Relaxed structures from a DFT study of S on C's site next to Ti on Si's site in SiC (P63mc)

They can include metastable forms and reference structures, such as a clean host or a free molecule. Learned potentials proposed many of the starting structures, and made any amorphous part.

A periodic cell (C199SSi199Ti, charge +1, net moment 1 μB), relaxed in DD-r2SCAN (15.1% exact exchange):
400
Lattice="15.3472 0 0 -7.6736 13.291 0 0 0 20.0951" pbc="T T T"
Si 0 0 -0.001
Si 3.067 -0.001 -0.001
Si 6.138 0.001 0.003
Si 9.208 0.001 0.003
Si 12.279 -0.001 -0.001
Si -1.534 2.659 0
Si 1.533 2.659 0
Si 4.604 2.658 0.003
Si 7.673 2.659 0.003
Si 10.742 2.658 0.003
Si -3.069 5.317 0.002
Si -0.001 5.317 0.001
Si 3.068 5.318 0.002
Si 6.139 5.317 0.003
Si 9.207 5.317 0.003
Si -4.604 7.976 0
Si -1.535 7.975 0.001
Si 1.534 7.975 0.001
Si 4.603 7.976 0
Si 7.673 7.977 -0.001
Si -6.139 10.633 -0.001
Si -3.07 10.632 0
Si 0 10.632 0.002
Si 3.069 10.632 0
Si 6.139 10.633 -0.001
C 0 0 1.881
C 3.068 -0.001 1.879
C 6.139 0.003 1.887
C 9.208 0.002 1.886
C 12.279 -0.001 1.878
C -1.534 2.659 1.881
C 1.534 2.659 1.881
C 4.606 2.658 1.887
C 7.673 2.659 1.887
C 10.741 2.657 1.886
C -3.069 5.317 1.883
C 0 5.317 1.884
C 3.068 5.317 1.883
C 6.14 5.315 1.887
C 9.206 5.315 1.887
C -4.604 7.975 1.881
C -1.535 7.975 1.884
C 1.534 7.975 1.884
C 4.603 7.975 1.881
C 7.673 7.976 1.879
C -6.139 10.633 1.881
C -3.07 10.632 1.881
C 0 10.632 1.883
C 3.069 10.632 1.881
C 6.139 10.633 1.881
Si 0 1.771 2.509
Si 3.066 1.77 2.506
Si 6.142 1.775 2.519
Si 9.204 1.775 2.519
Si 12.28 1.77 2.506
Si -1.535 4.43 2.511
Si 1.534 4.431 2.511
Si 4.602 4.432 2.51
Si 7.673 4.426 2.519
Si 10.745 4.431 2.511
Si -3.069 7.089 2.511
Si 0 7.089 2.512
Si 3.069 7.089 2.511
Si 6.139 7.092 2.507
Si 9.208 7.092 2.507
Si -4.605 9.747 2.509
Si -1.535 9.747 2.511
Si 1.535 9.747 2.511
Si 4.605 9.747 2.509
Si 7.674 9.748 2.509
Si -6.14 12.404 2.509
Si -3.072 12.404 2.507
Si 0 12.403 2.511
Si 3.073 12.404 2.506
Si 6.14 12.404 2.509
C 0 1.77 4.397
C 3.064 1.769 4.392
C 6.143 1.776 4.419
C 9.204 1.775 4.419
C 12.284 1.768 4.391
C -1.535 4.43 4.401
C 1.534 4.43 4.401
C 4.602 4.432 4.398
C 7.673 4.425 4.419
C 10.745 4.431 4.398
C -3.07 7.089 4.401
C 0 7.089 4.402
C 3.069 7.089 4.401
C 6.139 7.095 4.393
C 9.208 7.094 4.393
C -4.605 9.747 4.397
C -1.535 9.747 4.401
C 1.535 9.747 4.401
C 4.606 9.748 4.397
C 7.674 9.748 4.398
C -6.14 12.404 4.398
C -3.074 12.403 4.393
C 0 12.403 4.398
C 3.076 12.402 4.391
C 6.141 12.404 4.398
Si 0 -0.001 5.019
Si -1.532 2.656 5.017
Si 1.532 2.657 5.017
Si 4.592 2.656 5.007
Si 10.756 2.655 5.008
Si -3.068 5.317 5.021
Si -0.001 5.317 5.021
Si 3.067 5.318 5.021
Si 6.134 5.328 5.007
Si 9.212 5.326 5.01
Si -4.604 7.977 5.017
Si -1.535 7.975 5.021
Si 1.534 7.975 5.021
Si 4.604 7.978 5.017
Si 7.674 7.978 5.017
Si -6.139 10.633 5.019
Si -3.072 10.632 5.017
Si 0 10.632 5.021
Si 3.072 10.632 5.017
Si 6.14 10.633 5.019
Si -4.607 13.289 5.017
Si -1.542 13.283 5.011
Si 1.543 13.282 5.009
Si 4.608 13.289 5.016
Si 7.675 2.658 5.065
C 10.772 2.649 6.879
C -1.528 2.655 6.9
C 1.528 2.655 6.901
C 4.576 2.652 6.883
C -3.068 5.317 6.908
C 0 5.316 6.906
C 3.067 5.318 6.908
C 6.13 5.344 6.884
C 9.215 5.342 6.885
C -4.603 7.981 6.901
C -1.535 7.975 6.906
C 1.535 7.975 6.906
C 4.603 7.982 6.901
C 7.673 7.978 6.903
C -6.14 10.633 6.904
C -3.075 10.629 6.901
C 0 10.631 6.908
C 3.076 10.628 6.9
C 6.141 10.633 6.904
C -7.673 13.289 6.904
C -4.607 13.29 6.903
C -1.554 13.273 6.884
C 1.557 13.27 6.88
C 4.61 13.288 6.902
C 7.679 2.654 7.02
Si 7.676 0.78 7.517
Si 1.532 0.885 7.531
Si 4.6 0.882 7.524
Si 10.75 0.882 7.523
Si 13.816 0.884 7.531
Si -0.001 3.544 7.531
Si 3.049 3.545 7.533
Si 12.295 3.543 7.532
Si 6.048 3.597 7.499
Si 9.302 3.595 7.515
Si -1.533 6.204 7.534
Si 1.531 6.205 7.534
Si 4.593 6.22 7.533
Si 7.675 6.207 7.525
Si 10.751 6.217 7.534
Si -3.07 8.861 7.531
Si 0 8.859 7.534
Si 3.07 8.862 7.531
Si 6.139 8.864 7.531
Si 9.209 8.863 7.531
Si -4.606 11.517 7.531
Si -1.543 11.505 7.533
Si 1.545 11.505 7.532
Si 4.607 11.517 7.531
Si 7.674 11.519 7.532
C 7.683 0.655 9.352
C 1.532 0.884 9.424
C 4.605 0.885 9.42
C 10.748 0.883 9.42
C 13.818 0.884 9.424
Ti 7.627 2.693 9.41
C -0.001 3.546 9.422
C 3.023 3.543 9.425
C 12.323 3.542 9.425
C 5.921 3.669 9.363
C 9.416 3.652 9.352
C -1.531 6.205 9.425
C 1.53 6.205 9.425
C 4.581 6.243 9.425
C 7.675 6.202 9.42
C 10.763 6.239 9.425
C -3.068 8.86 9.422
C 0 8.857 9.425
C 3.067 8.86 9.422
C 6.139 8.864 9.424
C 9.209 8.864 9.424
C -4.607 11.516 9.424
C -1.556 11.483 9.425
C 1.558 11.482 9.424
C 4.609 11.516 9.424
C 7.674 11.518 9.424
Si -1.516 2.656 10.043
Si 1.513 2.656 10.043
Si 4.549 2.661 10.032
Si 10.789 2.666 10.027
Si -3.063 5.319 10.039
Si -0.001 5.317 10.043
Si 3.061 5.321 10.041
Si 9.24 5.34 10.026
Si 6.109 5.361 10.032
Si -4.596 7.99 10.043
Si -1.534 7.975 10.043
Si 1.534 7.975 10.043
Si 4.595 7.994 10.043
Si 7.675 7.98 10.04
Si -6.141 10.634 10.044
Si -3.079 10.618 10.043
Si 0.001 10.626 10.039
Si 3.08 10.618 10.043
Si 6.142 10.634 10.044
Si 1.549 13.249 10.026
Si -7.673 13.287 10.044
Si -4.608 13.287 10.04
Si -1.538 13.252 10.026
Si 4.61 13.287 10.039
S 7.664 2.666 11.79
C 0 0 11.931
C -1.521 2.659 11.931
C 1.519 2.66 11.931
C 4.563 2.661 11.931
C 10.782 2.66 11.93
C -3.068 5.317 11.93
C -0.001 5.318 11.93
C 3.067 5.318 11.93
C 9.229 5.347 11.928
C 6.116 5.351 11.931
C -4.596 7.986 11.931
C -1.534 7.974 11.93
C 1.533 7.975 11.93
C 4.595 7.987 11.931
C 7.673 7.98 11.931
C -6.139 10.633 11.931
C -3.075 10.62 11.93
C 0 10.632 11.93
C 3.075 10.621 11.931
C 6.139 10.633 11.931
C -4.609 13.288 11.931
C -1.551 13.258 11.928
C 1.553 13.257 11.929
C 4.61 13.288 11.931
Si 5.935 1.654 12.625
Si 9.41 1.656 12.62
Si -0.001 1.769 12.565
Si 3.027 1.768 12.564
Si 12.317 1.767 12.563
Si -1.531 4.432 12.56
Si 1.529 4.432 12.56
Si 4.589 4.439 12.572
Si 10.756 4.437 12.57
Si 7.674 4.666 12.626
Si -3.066 7.091 12.56
Si -0.001 7.089 12.559
Si 3.065 7.093 12.56
Si 6.121 7.127 12.564
Si 9.225 7.124 12.562
Si -4.606 9.748 12.564
Si -1.535 9.743 12.56
Si 1.535 9.743 12.56
Si 4.606 9.749 12.565
Si 7.674 9.753 12.56
Si -6.144 12.402 12.56
Si -3.092 12.373 12.562
Si 0 12.391 12.57
Si 3.093 12.373 12.563
Si 6.145 12.402 12.56
C 0 7.089 14.449
C -0.001 1.771 14.453
C 3.062 1.771 14.453
C 6.12 1.764 14.463
C 9.221 1.765 14.458
C 12.283 1.771 14.453
C -1.535 4.43 14.451
C 1.533 4.431 14.451
C 4.602 4.431 14.458
C 10.743 4.431 14.456
C 7.672 4.451 14.464
C -3.07 7.089 14.45
C 3.069 7.09 14.451
C 6.136 7.096 14.453
C 9.21 7.094 14.452
C -4.605 9.748 14.453
C -1.535 9.747 14.45
C 1.535 9.747 14.45
C 4.605 9.748 14.453
C 7.673 9.749 14.45
C -6.14 12.404 14.45
C -3.074 12.401 14.452
C -0.001 12.405 14.456
C 3.073 12.401 14.453
C 6.14 12.404 14.451
Si 0 -0.001 15.075
Si -1.53 2.66 15.077
Si 1.528 2.66 15.078
Si 4.583 2.665 15.091
Si 7.671 2.66 15.062
Si 10.761 2.665 15.088
Si -3.064 5.321 15.076
Si -0.001 5.318 15.073
Si 3.062 5.321 15.077
Si 6.122 5.332 15.091
Si 9.223 5.331 15.09
Si -4.6 7.979 15.077
Si -1.534 7.974 15.073
Si 1.533 7.975 15.073
Si 4.599 7.98 15.078
Si 7.673 7.981 15.077
Si -6.14 10.633 15.075
Si -3.071 10.628 15.077
Si -0.001 10.626 15.076
Si 3.07 10.628 15.077
Si 6.139 10.634 15.075
Si -4.61 13.288 15.077
Si -1.54 13.271 15.09
Si 1.538 13.272 15.088
Si 4.609 13.288 15.077
C 7.673 2.659 16.941
C 0 0 16.956
C 3.068 0 16.957
C 9.209 -0.001 16.961
C 12.278 0 16.957
C -1.535 2.659 16.958
C 1.533 2.659 16.958
C 4.601 2.659 16.963
C 10.744 2.658 16.961
C -3.069 5.317 16.958
C -0.001 5.317 16.955
C 3.068 5.317 16.958
C 6.137 5.319 16.963
C 9.209 5.319 16.962
C -4.604 7.975 16.957
C -1.535 7.975 16.955
C 1.534 7.975 16.955
C 4.603 7.975 16.958
C 7.673 7.976 16.957
C -6.139 10.633 16.956
C -3.069 10.633 16.957
C -0.001 10.633 16.957
C 3.068 10.633 16.958
C 6.139 10.633 16.956
C -1.536 13.29 16.962
Si 1.533 0.886 17.586
Si 4.6 0.885 17.59
Si 7.673 0.885 17.586
Si 10.746 0.885 17.59
Si 13.814 0.886 17.586
Si -0.001 3.546 17.587
Si 3.065 3.547 17.591
Si 6.137 3.546 17.587
Si 9.209 3.545 17.587
Si 12.281 3.547 17.59
Si -1.534 6.204 17.587
Si 1.532 6.204 17.587
Si 4.599 6.206 17.591
Si 7.673 6.207 17.591
Si 10.746 6.205 17.591
Si -3.068 8.86 17.587
Si -0.001 8.859 17.587
Si 3.067 8.861 17.587
Si 6.138 8.862 17.586
Si 9.209 8.862 17.586
Si -4.605 11.518 17.586
Si -1.535 11.515 17.591
Si 1.534 11.515 17.59
Si 4.604 11.518 17.586
Si 7.673 11.519 17.586
C 1.534 0.887 19.473
C 4.603 0.886 19.476
C 7.673 0.888 19.473
C 10.743 0.886 19.475
C 13.813 0.887 19.473
C 0 3.546 19.474
C 3.069 3.545 19.477
C 6.14 3.544 19.474
C 9.206 3.544 19.473
C 12.277 3.545 19.476
C -1.535 6.203 19.474
C 1.534 6.203 19.474
C 4.604 6.202 19.477
C 7.673 6.203 19.476
C 10.742 6.202 19.477
C -3.069 8.861 19.474
C 0 8.861 19.474
C 3.068 8.861 19.474
C 6.138 8.861 19.473
C 9.208 8.861 19.473
C -4.604 11.519 19.473
C -1.535 11.52 19.477
C 1.534 11.52 19.476
C 4.604 11.519 19.473
C 7.673 11.519 19.473

A periodic cell (C199SSi199Ti, net moment 2 μB), relaxed in DD-r2SCAN (15.1% exact exchange):
400
Lattice="15.3472 0 0 -7.6736 13.291 0 0 0 20.0951" pbc="T T T"
Si -0.001 0 0
Si 3.067 -0.001 -0.001
Si 6.138 0.001 0.003
Si 9.208 0.001 0.003
Si 12.279 -0.001 -0.001
Si -1.534 2.659 0.001
Si 1.533 2.659 0.001
Si 4.604 2.658 0.003
Si 7.673 2.659 0.004
Si 10.742 2.658 0.003
Si -3.069 5.318 0.003
Si -0.001 5.317 0.002
Si 3.068 5.318 0.003
Si 6.139 5.317 0.003
Si 9.207 5.317 0.003
Si -4.604 7.976 0.001
Si -1.535 7.975 0.002
Si 1.534 7.975 0.002
Si 4.603 7.976 0.001
Si 7.673 7.977 -0.001
Si -6.139 10.633 0
Si -3.07 10.632 0.001
Si -0.001 10.632 0.003
Si 3.069 10.632 0.001
Si 6.138 10.633 0
C -0.001 0 1.88
C 3.067 -0.001 1.878
C 6.138 0.002 1.885
C 9.208 0.002 1.885
C 12.279 -0.001 1.878
C -1.534 2.659 1.881
C 1.533 2.659 1.881
C 4.605 2.658 1.885
C 7.673 2.659 1.884
C 10.741 2.658 1.885
C -3.069 5.317 1.883
C -0.001 5.317 1.884
C 3.068 5.317 1.883
C 6.14 5.316 1.885
C 9.206 5.316 1.885
C -4.604 7.976 1.881
C -1.535 7.975 1.884
C 1.534 7.975 1.884
C 4.603 7.976 1.881
C 7.673 7.977 1.878
C -6.14 10.633 1.88
C -3.07 10.632 1.881
C -0.001 10.632 1.883
C 3.069 10.632 1.881
C 6.138 10.633 1.88
Si -0.001 1.772 2.51
Si 3.067 1.771 2.507
Si 6.142 1.775 2.52
Si 9.204 1.775 2.52
Si 12.28 1.771 2.507
Si -1.535 4.431 2.513
Si 1.534 4.431 2.513
Si 4.602 4.432 2.512
Si 7.673 4.426 2.52
Si 10.744 4.432 2.512
Si -3.07 7.089 2.513
Si -0.001 7.089 2.514
Si 3.069 7.089 2.513
Si 6.139 7.092 2.507
Si 9.207 7.092 2.507
Si -4.605 9.747 2.51
Si -1.535 9.747 2.513
Si 1.534 9.747 2.513
Si 4.604 9.747 2.51
Si 7.673 9.748 2.51
Si -6.14 12.405 2.51
Si -3.073 12.404 2.507
Si -0.001 12.404 2.512
Si 3.072 12.404 2.507
Si 6.139 12.405 2.51
C -0.001 1.771 4.397
C 3.063 1.769 4.39
C 6.143 1.775 4.412
C 9.204 1.775 4.412
C 12.283 1.769 4.39
C -1.535 4.43 4.401
C 1.534 4.43 4.401
C 4.602 4.432 4.396
C 7.673 4.426 4.412
C 10.744 4.432 4.396
C -3.07 7.089 4.401
C -0.001 7.089 4.402
C 3.069 7.089 4.401
C 6.139 7.096 4.39
C 9.207 7.096 4.39
C -4.606 9.748 4.397
C -1.536 9.747 4.401
C 1.535 9.747 4.401
C 4.605 9.748 4.397
C 7.673 9.749 4.398
C -6.141 12.404 4.398
C -3.076 12.402 4.39
C -0.001 12.404 4.396
C 3.075 12.402 4.39
C 6.14 12.404 4.398
Si -0.001 0 5.02
Si 3.066 -0.001 5.018
Si 12.28 -0.001 5.018
Si -1.534 2.656 5.019
Si 1.533 2.656 5.019
Si 4.594 2.655 5.011
Si 10.752 2.655 5.011
Si -3.071 5.316 5.024
Si -0.001 5.316 5.024
Si 3.07 5.316 5.024
Si 6.137 5.327 5.011
Si 9.209 5.327 5.011
Si -4.606 7.977 5.019
Si -1.536 7.975 5.024
Si 1.535 7.975 5.024
Si 4.605 7.977 5.019
Si 7.673 7.978 5.018
Si -6.14 10.634 5.02
Si -3.073 10.633 5.019
Si -0.001 10.634 5.024
Si 3.072 10.633 5.019
Si 6.139 10.634 5.02
Si -1.543 13.285 5.011
Si 1.542 13.285 5.011
Si 7.673 2.659 5.073
C -0.001 -0.001 6.904
C 4.578 2.65 6.877
C 10.769 2.65 6.877
C -1.529 2.656 6.901
C 1.528 2.656 6.901
C -3.069 5.317 6.909
C -0.001 5.317 6.907
C 3.068 5.317 6.909
C 6.133 5.344 6.877
C 9.213 5.344 6.877
C -4.604 7.981 6.901
C -1.535 7.975 6.907
C 1.534 7.975 6.907
C 4.603 7.981 6.901
C 7.673 7.979 6.902
C -6.141 10.634 6.904
C -3.075 10.63 6.901
C -0.001 10.633 6.909
C 3.074 10.63 6.901
C 6.14 10.634 6.904
C -4.608 13.289 6.902
C -1.556 13.273 6.877
C 1.555 13.273 6.877
C 4.607 13.289 6.902
C 7.673 2.659 6.994
Si 7.673 0.796 7.521
Si 1.533 0.886 7.531
Si 4.604 0.887 7.524
Si 10.742 0.887 7.524
Si 13.813 0.886 7.531
Si -0.001 3.543 7.532
Si 3.058 3.541 7.535
Si 12.288 3.541 7.535
Si 6.06 3.59 7.521
Si 9.286 3.59 7.521
Si -1.535 6.203 7.535
Si 1.534 6.203 7.535
Si 4.601 6.214 7.535
Si 7.673 6.203 7.524
Si 10.745 6.214 7.535
Si -3.072 8.862 7.532
Si -0.001 8.861 7.535
Si 3.071 8.862 7.532
Si 6.139 8.863 7.531
Si 9.208 8.863 7.531
Si -4.606 11.519 7.531
Si -1.544 11.511 7.535
Si 1.543 11.511 7.535
Si 4.605 11.519 7.531
Si 7.673 11.519 7.532
C 7.673 0.608 9.333
C 5.897 3.684 9.333
C 9.449 3.684 9.333
C 1.531 0.884 9.425
C 4.604 0.887 9.42
C 10.742 0.887 9.42
C 13.816 0.884 9.425
C -0.001 3.546 9.423
C 3.019 3.541 9.426
C 12.327 3.541 9.426
C -1.531 6.205 9.426
C 1.53 6.205 9.426
C 4.582 6.248 9.426
C 7.673 6.203 9.42
C 10.764 6.248 9.426
C -3.069 8.861 9.423
C -0.001 8.857 9.426
C 3.068 8.861 9.423
C 6.139 8.865 9.425
C 9.207 8.865 9.425
C -4.609 11.517 9.425
C -1.563 11.478 9.426
C 1.562 11.478 9.426
C 4.608 11.517 9.425
C 7.673 11.519 9.425
Ti 7.673 2.659 9.48
Si 3.069 0.001 10.038
Si 12.277 0.001 10.038
Si -1.517 2.658 10.042
Si 1.516 2.658 10.042
Si 4.569 2.676 10.026
Si 10.777 2.676 10.026
Si -3.067 5.319 10.037
Si -0.001 5.317 10.041
Si 3.066 5.319 10.037
Si 6.106 5.338 10.026
Si 9.24 5.338 10.025
Si -4.596 7.991 10.042
Si -1.535 7.975 10.041
Si 1.534 7.975 10.041
Si 4.595 7.991 10.042
Si 7.673 7.975 10.038
Si -3.08 10.618 10.042
Si -0.001 10.63 10.037
Si 3.079 10.618 10.042
Si 6.141 10.635 10.043
Si 9.205 10.635 10.043
Si -1.538 13.253 10.025
Si 1.537 13.253 10.025
Si 7.673 13.289 10.043
S 7.673 2.659 11.783
C -0.001 0 11.932
C -1.521 2.659 11.932
C 1.52 2.659 11.932
C 4.567 2.661 11.933
C 10.779 2.661 11.933
C -3.069 5.317 11.93
C -0.001 5.318 11.93
C 3.068 5.317 11.93
C 6.118 5.348 11.933
C 9.228 5.348 11.933
C -4.597 7.987 11.932
C -1.534 7.975 11.93
C 1.533 7.975 11.93
C 4.596 7.987 11.932
C 7.673 7.98 11.932
C -6.14 10.634 11.932
C -3.077 10.621 11.932
C -0.001 10.632 11.93
C 3.076 10.621 11.932
C 6.139 10.634 11.932
C -4.609 13.289 11.932
C -1.552 13.259 11.933
C 1.551 13.259 11.933
C 4.608 13.289 11.932
Si 5.951 1.665 12.624
Si 9.395 1.665 12.624
Si -0.001 1.77 12.563
Si 3.034 1.77 12.561
Si 12.312 1.77 12.561
Si -1.532 4.432 12.558
Si 1.531 4.432 12.558
Si 4.594 4.436 12.568
Si 10.752 4.436 12.568
Si 7.673 4.647 12.624
Si -3.067 7.091 12.558
Si -0.001 7.089 12.556
Si 3.066 7.091 12.558
Si 6.123 7.12 12.561
Si 9.223 7.12 12.561
Si -4.607 9.748 12.563
Si -1.536 9.744 12.558
Si 1.535 9.744 12.558
Si 4.606 9.748 12.563
Si 7.673 9.752 12.559
Si -6.144 12.403 12.559
Si -3.089 12.377 12.561
Si -0.001 12.395 12.568
Si 3.088 12.377 12.561
Si 6.143 12.403 12.559
C -0.001 7.089 14.449
C -0.001 1.771 14.454
C 3.062 1.771 14.454
C 6.121 1.762 14.47
C 9.226 1.762 14.47
C 12.284 1.771 14.454
C -1.535 4.431 14.45
C 1.534 4.431 14.45
C 4.603 4.431 14.459
C 10.743 4.431 14.459
C 7.673 4.451 14.47
C -3.07 7.09 14.45
C 3.069 7.09 14.45
C 6.136 7.095 14.454
C 9.21 7.095 14.454
C -4.606 9.748 14.454
C -1.536 9.747 14.45
C 1.535 9.747 14.45
C 4.605 9.748 14.454
C 7.673 9.749 14.451
C -6.141 12.405 14.451
C -3.074 12.4 14.454
C -0.001 12.405 14.459
C 3.073 12.4 14.454
C 6.14 12.405 14.451
Si -0.001 0 15.073
Si -1.531 2.66 15.075
Si 1.529 2.66 15.075
Si 4.585 2.664 15.09
Si 7.673 2.659 15.063
Si 10.761 2.664 15.09
Si -3.065 5.32 15.075
Si -0.001 5.318 15.071
Si 3.064 5.32 15.075
Si 6.125 5.33 15.09
Si 9.221 5.33 15.09
Si -4.601 7.978 15.075
Si -1.534 7.974 15.071
Si 1.533 7.974 15.071
Si 4.6 7.978 15.075
Si 7.673 7.981 15.075
Si -6.14 10.634 15.073
Si -3.071 10.628 15.075
Si -0.001 10.627 15.075
Si 3.07 10.628 15.075
Si 6.139 10.634 15.073
Si -4.61 13.289 15.075
Si -1.54 13.273 15.09
Si 1.539 13.273 15.09
Si 4.608 13.289 15.075
C 7.673 2.659 16.944
C -0.001 0 16.956
C 3.068 0 16.957
C 12.278 0 16.957
C -1.535 2.66 16.958
C 1.533 2.66 16.958
C 4.6 2.659 16.964
C 10.746 2.659 16.964
C -3.069 5.317 16.958
C -0.001 5.317 16.955
C 3.068 5.317 16.958
C 6.136 5.319 16.964
C 9.21 5.319 16.964
C -4.603 7.975 16.958
C -1.535 7.975 16.955
C 1.534 7.975 16.955
C 4.602 7.975 16.958
C 7.673 7.976 16.957
C -6.14 10.633 16.956
C -3.069 10.632 16.958
C -0.001 10.632 16.958
C 3.068 10.632 16.958
C 6.139 10.633 16.956
C -1.536 13.288 16.964
C 1.535 13.288 16.964
Si 1.533 0.887 17.586
Si 4.601 0.885 17.59
Si 7.673 0.885 17.587
Si 10.746 0.885 17.59
Si 13.813 0.887 17.586
Si -0.001 3.546 17.586
Si 3.065 3.547 17.591
Si 6.137 3.545 17.587
Si 9.209 3.545 17.587
Si 12.281 3.547 17.591
Si -1.534 6.204 17.586
Si 1.533 6.204 17.586
Si 4.6 6.205 17.591
Si 7.673 6.206 17.59
Si 10.746 6.205 17.591
Si -3.069 8.86 17.586
Si -0.001 8.859 17.586
Si 3.067 8.86 17.586
Si 6.137 8.862 17.586
Si 9.209 8.862 17.586
Si -4.605 11.518 17.586
Si -1.535 11.515 17.591
Si 1.534 11.515 17.591
Si 4.604 11.518 17.586
Si 7.673 11.519 17.585
C 1.534 0.887 19.473
C 4.603 0.886 19.475
C 7.673 0.888 19.474
C 10.743 0.886 19.475
C 13.812 0.887 19.473
C -0.001 3.546 19.473
C 3.069 3.545 19.477
C 6.14 3.544 19.474
C 9.206 3.544 19.474
C 12.277 3.545 19.477
C -1.535 6.203 19.474
C 1.534 6.203 19.474
C 4.603 6.203 19.477
C 7.673 6.203 19.475
C 10.743 6.203 19.477
C -3.069 8.86 19.473
C -0.001 8.861 19.474
C 3.068 8.86 19.473
C 6.138 8.861 19.473
C 9.208 8.861 19.473
C -4.604 11.519 19.473
C -1.535 11.519 19.477
C 1.534 11.519 19.477
C 4.603 11.519 19.473
C 7.673 11.519 19.473
